Simulation summary

## SnPtSe4 (space group C2/m), S substituting for Se (next to 2 Pt and 1 Sn), 1 in 24
r²SCAN+D3(BJ) results
remark: doubtful: the reference from which the result counts may be unsound
substitution energy: -0.09 eV